Q: What does PBEsol give for the (010) HKSn surface (P2_1/m) (d_slab = 11.4 Å)?
A: The E_vac − E_CBM is 2.67 eV.